r2SCAN+rVV10 gives NO adsorbed on TiN(111) whose next N layer is made up entirely of O, with one H per three O, attached to O (coverage 1.08 per nm², intact) (remark: not checked against measurements; an idealized termination; a bond of the surface opens) an adsorption energy (negative if bound) of -2.15 eV.